Simulation summary

CdAgGaSe₂S (space group P1) by r2SCAN -> energy of formation -0.62 eV per atom
KBrF6 (space group R-3) by PET-MAD-S 1.6 (machine-learned potential) -> energy of formation -1.62 eV per atom
CaAl2O4 (space group Fd-3m) by r2SCAN -> energy of formation -3.18 eV per atom [measured: CaAl2O4 (P21/c): formation enthalpy -2327 kJ/mol (298 K)]
Hf₂VSe₄Te₂ (space group P3m1) by r²SCAN+rVV10 -> energy of formation -1.13 eV per atom
ZrTiVSi₆ (space group Cm) by N12 -> energy of formation -0.61 eV per atom
MnRh2Ti (space group Fm-3m) by RPA@PBEsol (remark: doubtful: it includes the strain energy of another functional's geometry) -> energy of formation -0.66 eV per atom
Ta₃NbN₂ (space group P3m1) by optPBE-vdW -> energy of formation -0.87 eV per atom
Ag₂HgSnS₄ (space group I4̄2m) by PBEsol -> energy of formation -0.25 eV per atom
NbS₂ (niobium disulfide) (space group P6₃/mmc) by rVV10 -> energy of formation -1.16 eV per atom [measured: NbS2 (phase not stated): formation enthalpy -356 kJ/mol (298.15 K)]
Ca₆AlPbO₂ (space group Fm3̄m) by r2SCAN -> energy of formation -1.57 eV per atom
TiMo2Al2 (space group P4/mbm) by SCAN -> energy of formation -0.29 eV per atom
SrSnSe₂ (space group R3̄m) by PET-OMat-S (machine-learned potential) -> energy of formation -1.21 eV per atom
Y₅Ag (space group P4/mmm) by vdW-DF3-opt1 -> energy of formation -0.09 eV per atom
CsIrS₂ (space group P3̄m1) by MS1 -> energy of formation -0.57 eV per atom
BiSb₃Te₆ (space group Pm) by HSE06+D3(BJ) -> energy of formation -0.16 eV per atom
WMoPt₂Al₄ (space group Pmmm) by PBEsol -> energy of formation -0.37 eV per atom
Cs2TiCl6 (space group Fm-3m) by r²SCAN+D3(BJ) -> energy of formation -2.22 eV per atom [measured: formation enthalpy -1797 kJ/mol]
ScPd₂Ga₂ (space group P3̄m1) by SCAN+rVV10 -> energy of formation -0.79 eV per atom
Pb₃Hg₂SSe₄ (space group R3m) by LDA (remark: doubtful: it includes the strain energy of another functional's geometry) -> energy of formation -0.22 eV per atom
Lu₄NbV₃Si₄ (space group I4̄2m) by r2SCAN (remark: doubtful) -> energy of formation -0.66 eV per atom
TaNbW₆ (space group P4/mmm) by MACE-MPA-0 (machine-learned potential) -> energy of formation -0.07 eV per atom
Ta2MoZn (space group P4/mmm) by r²SCAN+SOC -> energy of formation -0.10 eV per atom
BaPbF₆ (barium hexafluoroplumbate) (space group R3̄m) by PET-MAD-S 1.6 (machine-learned potential) -> energy of formation -2.98 eV per atom
NaRb₂TeF (space group P4/mmm) by PBEsol -> energy of formation -1.60 eV per atom